Computed values

At the v2-sregTM level, Au3AsTe4 (I-42m, No. 121) ((001) in-plane biaxial strain of +2.25%) shows a DOS within ~0.2 eV of E_F of 0.455 states/eV per atom. At the MS-PBEl level, MnCuGa (P63/mmc) shows a DOS within ~0.2 eV of E_F of 0.516 states/eV per atom, a spin polarisation of the electronic states near the Fermi level of -38.73 % and a highest spin magnetic moment among all atomic sites of 3.339 μB. According to DFT-PBEsol, ZnPd2Cu (Fm-3m) (on the lattice of MgPd2Cu) has a DOS within ~0.2 eV of E_F of 0.184 states/eV per atom and a Fermi-surface average of v_F of 9.138 10⁵ m/s. At the LDA+SOC level, ScZrRhCu (F-43m) (+2.25% biaxial strain in the (001) plane, other dimensions held) shows a DOS within ~0.2 eV of E_F of 0.810 states/eV per atom and a Fermi-surface average of v_F of 3.630 10⁵ m/s. At the DFT-r2SCAN level, Ta2W3Ge (R-3m, No. 166) shows a DOS within ~0.2 eV of E_F of 0.221 states/eV per atom, a ħω_p (directional average) of 2.846 eV, a Drude plasma frequency for light polarized in the basal plane of 2.716 eV, a ħω_p,c of 3.091 eV, a direction-averaged ρλ of 35.78 10⁻¹⁶ Ω m² and a ρλ figure of merit for basal-plane transport of 38.87 10⁻¹⁶ Ω m². According to WC, LaTiPt2Al (I-4m2, No. 119) has a DOS within ~0.2 eV of E_F of 1.066 states/eV per atom. According to optB88-vdW, CsCl-type PdLi has a DOS within ~0.2 eV of E_F of 0.348 states/eV per atom and a Fermi-surface average of v_F of 7.345 10⁵ m/s. At the DFT-PBEsol level, NbCo2Zn (Fm-3m) shows a DOS within ~0.2 eV of E_F of 0.660 states/eV per atom, a Fermi-surface average of v_F of 2.301 10⁵ m/s, a spin polarisation of the electronic states near the Fermi level of 55.65 % and a highest spin magnetic moment among all atomic sites of 0.538 μB. According to HISS, Zr2MoRh (P4/mmm, No. 123) (using the Zr2MoAg cell parameters) has a DOS within ~0.2 eV of E_F of 0.680 states/eV per atom and a Fermi-surface average of v_F of 3.983 10⁵ m/s. According to WC, Ta5W (P4/mmm, No. 123) has a DOS within ~0.2 eV of E_F of 1.125 states/eV per atom. According to DFT-PBEsol, Ta3Ti3CN2 (P3m1) has a DOS within ~0.2 eV of E_F of 0.591 states/eV per atom. According to rMS-RPBEl, ScBiS2 (C2/c, No. 15) (uniaxial ε_[010] = -2.4%, ε_⊥ = 0) has a DOS within ~0.2 eV of E_F of 0.120 states/eV per atom. At the DFT-HSE06 level, In3Al2NAs4 (R3m, No. 160) (using the In3Al2NP4 cell parameters) shows a DOS within ~0.2 eV of E_F of 0.027 states/eV per atom. At the WC level, MgZrIrCo (F-43m, No. 216) ((110) in-plane biaxial strain of +3%) shows a DOS within ~0.2 eV of E_F of 0.378 states/eV per atom and a Fermi-surface average of v_F of 3.283 10⁵ m/s. At the DFT-PBEsol level, LaCu4Ag2 (I4/mmm, No. 139) shows a DOS within ~0.2 eV of E_F of 0.617 states/eV per atom, a polycrystalline shear modulus in the Voigt-Reuss-Hill approximation of 29.96 GPa, a Hill-averaged Young's modulus of 82.20 GPa, a c11 of 154.9 GPa, a c12 of 92.08 GPa and a c13 of 73.48 GPa. At the optPBE-vdW level, Sc4GeSe2Te (P2/m) shows a DOS within ~0.2 eV of E_F of 0.459 states/eV per atom. According to v2-sregTM, La2Cu2I (P-6m2, No. 187) (using the La2Ni2I cell parameters) has a DOS within ~0.2 eV of E_F of 0.721 states/eV per atom. At the DFT (LDA) level, V2PdC (R3m, No. 160) shows a DOS within ~0.2 eV of E_F of 0.891 states/eV per atom and a Fermi-surface average of v_F of 2.475 10⁵ m/s. According to WC, MgScCu2 (Fm-3m, No. 225) ((111) in-plane biaxial strain of +1%) has a DOS within ~0.2 eV of E_F of 0.705 states/eV per atom and a Fermi-surface average of v_F of 4.831 10⁵ m/s. According to r2SCAN+D3(BJ), SrCd3Ga (I4mm) has a DOS within ~0.2 eV of E_F of 0.428 states/eV per atom. At the SCAN+rVV10 level, NbVW (I4mm) shows a DOS within ~0.2 eV of E_F of 1.013 states/eV per atom and a Fermi-surface average of v_F of 4.466 10⁵ m/s. According to PBEsol+SOC, BaSi2 (P6/mmm, No. 191) has a DOS within ~0.2 eV of E_F of 0.582 states/eV per atom. At the HSEsol level, PbBeSnTe3 (Imm2, No. 44) shows a DOS within ~0.2 eV of E_F of 0.085 states/eV per atom. At the DFT-HSE06 level, IrCuGa4 (I422, No. 97) shows a DOS within ~0.2 eV of E_F of 0.377 states/eV per atom. According to optB86b-vdW, CoPt7 (I4/mmm, No. 139) has a DOS within ~0.2 eV of E_F of 1.453 states/eV per atom, a spin polarisation of the electronic states near the Fermi level of -25.12 % and a highest spin magnetic moment among all atomic sites of 2.023 μB. At the r2SCAN+rVV10 level, L12 TiPd3 ((111) in-plane biaxial strain of -0.75%) (remark: doubtful: the average over energy may be far from the value at the Fermi level itself, and can even change the other way) shows a DOS within ~0.2 eV of E_F of 0.469 states/eV per atom. At the TM level, TiCrRu5Ir (Amm2, No. 38) (at 16 GPa) shows a DOS within ~0.2 eV of E_F of 0.982 states/eV per atom. According to DFT-HSE06, BaLaSn2O6 (Fm-3m, No. 225) (remark: doubtful: the average over energy may be far from the value at the Fermi level itself, and can even change the other way) has a DOS within ~0.2 eV of E_F of 0.172 states/eV per atom. According to r2SCAN-L, SrPd2SiP (I4mm, No. 107) has a DOS within ~0.2 eV of E_F of 0.452 states/eV per atom. At the rVV10 level, Ta2Se (P4/nmm, No. 129) shows a DOS within ~0.2 eV of E_F of 0.710 states/eV per atom. According to DFT-r2SCAN, RhPd3Zn4 (P4/mmm, No. 123) has a DOS within ~0.2 eV of E_F of 0.221 states/eV per atom. According to DFT-HSE06, CdSnZn2Te4 (C2/m, No. 12) ((010) in-plane biaxial strain of +3%) has a DOS within ~0.2 eV of E_F of 0.124 states/eV per atom, an energy difference ΔE with respect to the unstrained lattice of 12.55 meV per atom and an average in-plane stress (tensile positive) of 2.384 GPa.